Computed values

* short-circuited W(110)/Pca2_1-ZrO<sub>2</sub>(001)/W(110) heterostructure, 8 cation planes thick, bcc W strained to fit the film, abrupt single-domain model, polarization counted from cubic fluorite, with 1/2 F added for each outermost cation at its top interface: PBEsol on r²SCAN+rVV10 geometries (remark: not checked against measurements) difference in average electron barrier height of the two interfaces (polarization up minus down) 0.07 eV, ΔE (P<sub>up</sub> state minus P<sub>down</sub> state) -0.07 J m⁻²